Calculated properties

r2SCAN meta-GGA run on LaNiIrGa2 in P4/nmm, no. 129 finished: colour CIELAB (L*) = 80, colour CIELAB (a*) = -4, colour CIELAB (b*) = 4, colour CIELAB (C*) = 6
r2SCAN meta-GGA run on Ta4VB6 in Cmmm, no. 65 finished: magnetic moment = 0.01 μB per atom
r2SCAN meta-GGA run on Sc2MnRh3 in Cmmm, no. 65 finished: magnetisation = 0.56 T, spin polarisation at Fermi level = 20 %
r2SCAN meta-GGA run on Sc2SnO in Pnma, no. 62 finished: bulk modulus = 80 GPa
r2SCAN+rVV10 run on BaAl4Te7 in Pmn21, no. 31 finished: theoretical band gap = 1.84 eV
r2SCAN meta-GGA run on Pt2SnBi in Pmmn, no. 59 finished: bulk modulus = 127 GPa
HSE06 hybrid DFT run on Cs2LiCrS4 in Fddd, no. 70 finished: theoretical least direct gap = 1.34 eV
r2SCAN meta-GGA run on Ba3Pt4Ge4 in Immm, no. 71 finished: electrons per atom (filled shells, Ge 4p) = 3.1, band centre from the Fermi level (filled shells, Ge 4p) = -3.12 eV
r2SCAN shifted to the HSE06 gap run on ZnTeO4 in Pnc2, no. 30 finished: refractive index at long wavelengths = 2.04, electronic permittivity = 4.16, refractive index at 589 nm = 2.11, birefringence at long wavelengths = 0.039, birefringence at 589 nm = 0.024, onset of direct absorption at 1 per μm = 3.00 eV
r2SCAN meta-GGA run on V3Se4 in P63/m, no. 176 finished: formation energy = -1.00 eV per atom
r2SCAN meta-GGA run on EuNpO3 in Pnma finished: formation energy = -3.44 eV per atom
r2SCAN meta-GGA run on Mg2RhAl in P4mm, no. 99 finished: mean Bader basin volume (Mg) = 9.7 Å³, mean Bader basin volume (Rh) = 31.0 Å³, mean Bader basin volume (Al) = 18.1 Å³
HSE06 hybrid DFT run on CdIn2Po4 in I-4 finished: theoretical least direct gap = 0.55 eV, theoretical band gap with spin-orbit coupling = 0.00 eV
r2SCAN meta-GGA run on NbIrP in P-62m, no. 189 finished: states at Fermi level with spin-orbit coupling = 0.59 per eV per atom, cohesive energy with spin-orbit coupling = 6.19 eV/atom
r2SCAN+rVV10 run on C10H12CoN2O6S in C2/c, no. 15 finished: mean Bader basin volume (N) = 12.7 Å³, mean Bader basin volume (H) = 4.6 Å³, mean Bader basin volume (Co) = 9.3 Å³, mean Bader basin volume (C) = 10.0 Å³, mean Bader basin volume (O) = 16.6 Å³, mean Bader basin volume (S) = 3.7 Å³
r2SCAN meta-GGA run on NbAlB4 in P6/mmm, no. 191 finished: permittivity at 633 nm (ε1) = 6.1, permittivity at 633 nm (ε2) = 25